DFT results

formula, system, functional, remark, result
an N dangling bond (backed by three Ga) near the interface of Al2O3 on GaN(0001), "1.1 Å into the GaN from interface 2, the N face, (000-1), of GaN against Al2O3, total charge 0, reaction: among the atoms of N• + H2, a step that breaks N-H and forms N-H", HSE06, one path at one site in one model; the dangling bond's spin starts on another atom; not checked against measurements, EFS − EIS 0.00 eV
"methylated amorphous SiO2 (a model of SiOCH), with 2.8 Si-CH3 and 1.4 OH per nm²", "bis(ethylcyclopentadienyl)ruthenium adsorbed on a full inhibitor layer of 1,3-dimethylimidazol-2-ylidene (bound by IMe + H* → C5H9N2*; 0.7 per nm²), 1.45 nm² cell", HSE06-D3(BJ)//r2SCAN+rVV10, not checked against measurements; one patch of a glass that a learned potential made; the slab may have a lower form, "molecular adsorption energy, E(surface + molecule) − E(surface) − E(molecule) -0.99 eV"